Calculated properties

With RPBE//rev-vdW-DF2, we obtain for the splitting of surface-bound SiF2N(CH3)2 into surface-bound SiFN(CH3)2 and one fluorine adatom on the nickel/silicon-terminated (010) face of NiSi (b the shortest axis, c the longest) (remark: not checked against measurements) a reaction energy with each species adsorbed separately of -0.51 eV.
With r²SCAN, we obtain for the Mo interstitial in rhombohedral perovskite LaAlO3 (remark: the spin is unsure; a lower state may be missing) a N_unpaired (q = 0) of 2, a N_unpaired (q = -1) of 1, a N_unpaired (q = -2) of 0.0, a Mo site-projected magnetic moment inside the PAW augmentation sphere, defect charge 0 of 1.42 Bohr magnetons and a Mo site-projected magnetic moment inside the PAW augmentation sphere, defect charge -1 of 0.85 Bohr magnetons.